compound & space group & system & functional & remark & result \\
\hline
non-crystalline In–Ga–Zn oxide with [In]:[Ga]:[Zn] = 1:1:2 & - & Zn atom (bonded to 3 O; 3.44 Å from the defect) at an O vacancy holding two H (charge 0; as two H on metals; the missing O was bonded to 1 In, 1 Ga and 2 Zn; nearest metals In at 1.9 Å, Zn at 2.4 Å, Zn at 2.4 Å, Ga at 2.7 Å and Zn at 3.4 Å) & LAK on r2SCAN geometries & such values missed their lab check; a learned potential made the glass; includes a lasting rearrangement of the glass & ⁶⁷Zn C_Q 51.6 MHz \\
antipolar Pbca phase of HfO2 with Yb substituted on 12.5% of the cation sites and 3.12% of the O sites vacant for charge compensation & - & fully relaxed, single Hf28Yb4O62 SQS & r2SCAN & not checked against measurements & energy difference from the polar Pca2_1 phase, E − E(Pca2_1) -3.8 meV per formula unit \\
(101) surface of α-cristobalite SiO2 with 4.9 OCH3 groups per nm² & - & band of the antisymmetric deformation of CH3 bonded to O (mixed with the umbrella of CH3 bonded to O; 16 modes per cell), simulation cell of 1.6 nm² & r2SCAN+rVV10 & not checked against measurements & infrared intensity I⊥ (per cell, field perpendicular to the surface plane) 35 km/mol \\
single Cu atom on freestanding 1H-NbS2 monolayer with an S divacancy formed by removing the top and bottom S atoms of one column & - & transition state for permeation through the layer & rev-vdW-DF2 & - & d⊥ from the sheet mid-plane 0.04 Å; Cu Bader charge -0.47 e; Hirshfeld-partitioned spin magnetization on Cu 0.00 μ_B; net magnetic moment (spin) 0 μ_B; shortest copper–niobium distance 2.41 Å; E_def(sheet) 0.90 eV \\
CdTe & F-43m & in tension along [111], other stresses relaxed & r2SCAN & - & true stress σ at a tensile strain of 1% 0.52 GPa; true stress σ at a tensile strain of 2.5% 1.31 GPa; true stress σ at a tensile strain of 5% 2.62 GPa; true stress σ at a tensile strain of 7.5% 3.89 GPa; true stress σ at a tensile strain of 10% 5.07 GPa; true stress σ at a tensile strain of 12.5% 6.03 GPa \\
Pca2_1 Hf0.5Zr0.5O2 (011) slab in vacuum (8 cation layers) & - & polar axis c, Hf and Zr in alternate planes, with 1 × (O replaced by N on the positive face and H⁺ added on the negative face) per 37 Å² cell & r2SCAN on r2SCAN+rVV10 geometries & not checked against measurements; rough, as the bare film leaves this phase & reaction energy per pair of surface charges added to the bare film, consuming NH3 and releasing H2O (negative = favorable) 2.279 eV \\
CH3C(CH3)NH(ads) → CH3C(CH3)N(ads) + H(ads) on Al-terminated Al3Ta(110) & - & - & harmonic transition-state theory on rev-vdW-DF2 & this method missed its lab check on barriers; a structure isn't fully relaxed; the program warned about an electronic state; a lower minimum than the products' lies just after the saddle & log10 of the reverse rate coefficient in s⁻¹ per surface site at 300 °C, for unit coverages of the reacting species 1.5 \\
gaseous CF3CH=CHCF3 & - & name: (E)-1,1,1,4,4,4-hexafluoro-2-butene & binary-encounter-Bethe (BEB) theory on Hartree-Fock orbitals with an ωB97M-V threshold & not checked against measurements & ⟨σ_ion v⟩ for Maxwellian electrons at kT_e = 2 eV 4e-17 m³/s; ⟨σ_ion v⟩ for Maxwellian electrons at kT_e = 3 eV 5e-16 m³/s; ⟨σ_ion v⟩ for Maxwellian electrons at kT_e = 5 eV 5.2e-15 m³/s; ⟨σ_ion v⟩ for Maxwellian electrons at kT_e = 10 eV 4.3e-14 m³/s \\
TiSi & Pnma & B-on-Si substitution (B_Si) & PBEsol & not checked against measurements & formation energy relative to the most stable B site in the extreme Ti-rich limit, where a native defect has zero formation energy 0.00 eV; formation energy relative to the most stable B site in the extreme Si-rich limit, where a native defect has zero formation energy 0.66 eV; formation energy relative to the most stable B site, at the midpoint of the chemical potential range 0.00 eV \\
gas-phase reaction TeH(iBu) → Te + isobutane & - & - & ωB97M(2)//PBE0-D3(BJ) & not checked against measurements; spin-orbit coupling is treated only roughly & molar enthalpy of reaction, Δ_rH_m, at 298 K 72.3 kJ mol⁻¹ \\
the gas-phase dissociation Pd(allyl)F → PdF + allyl & - & - & r2SCAN-D4//ωB97X-D3(BJ) & not checked against measurements & bond strength (BDE, 0 K) 3.01 eV \\
a-SiO2 on a-InGaZnO4 & - & O atom (bonded to 1 Si at 1.65 Å, 1 Ga at 1.96 Å and 1 Zn at 2.03 Å; 0.5 Å into the amorphous InGaZnO4 from the interface) in a stack & PBEsol ΔSCF on HSE06 geometries & atoms' shifts narrowly missed their lab check; one small model of the interface & EB − ⟨EB⟩ for O 1s (average taken inside the amorphous InGaZnO4) 1.22 eV; initial-state O 1s CLS (vs. a-InGaZnO4 interior average) 0.44 eV; O 1s binding-energy shift due to final-state effects (reference: average line inside the amorphous InGaZnO4 film) 0.78 eV \\
baddeleyite-type HfO2 & - & P-on-Hf substitution (P_Hf), charge +1, C1 symmetry, local vibrational mode: the 4th highest of 4, mainly a stretch of O-P & r2SCAN & its lab check passed, but had no case like this; may lie within the host's longitudinal optical band & ¹⁶O → ¹⁸O isotope shift of the harmonic frequency for an O atom 1.59 Å from the defect P atom -28.4 1/cm \\
F-covered Ir(111) at a coverage of 1.3 F atoms/nm², starting from the clean surface & - & removal of one surface atom as IrF(g), cell area 0.76 nm² & rev-vdW-DF2//r2SCAN+rVV10 & not checked against measurements; an upper bound & energy required for removal at the least strongly held site found, any ligands being taken from the surface 8.56 eV \\
hydrogenated amorphous carbon (a-C:H) with 36% H (modelled as C96H54) & - & one HF molecule & transition-state theory on PBE0-D3(BJ) on r2SCAN+rVV10 geometries & not checked against measurements; the glass is a bond-switching model; may hold only below about 10^2 Pa; uncertain by an order of magnitude or more; a real film may be far more permeable & median log10 gas permeability over 5 cells (mol·m⁻¹·s⁻¹·Pa⁻¹, dilute limit, 25 °C) -28.2 \\
amorphous InGaZnO4 of low density (5.53 g/cm³) & - & O atom (neighbours Ga at 1.87 Å (which has 4 O), Ga at 1.91 Å (3 O), In at 2.12 Å (5 O); 3.0 Å from the defect) at an O vacancy (charge 0; the missing O was bonded to 1 In, 1 Ga and 1 Zn; nearest metals Ga at 1.5 Å, Zn at 1.7 Å, In at 2.1 Å, Ga at 2.8 Å and Ga at 3.3 Å), 1 eV broadening, energy scale calibrated to ZnO's measured peak & LAK with a full core hole on r2SCAN geometries & such values missed their lab check; a learned potential made the glass & O K-edge XANES onset energy at σ = 0.25 Mb 532.26 eV; intensity-weighted mean energy of the O K-edge absorption (528–548 eV) 538.25 eV; O K-edge XAS peak position (1st of 3 peaks) 534.6 eV; hν at the 2nd of 3 O K-edge absorption maxima 541.6 eV; oxygen K-edge NEXAFS peak position (3rd peak out of 3) 545.7 eV \\